{"formula": "AsSbSe2Te", "case": "sheet, two layers, turned 180°, Se over Se", "xc": "HSE03", "computed E_gap [eV]": 0.8}
{"formula": "TaNbC₂", "sg": "P6̄m2", "xc": "DFT-PBE", "computed E_gap [eV]": 0.0}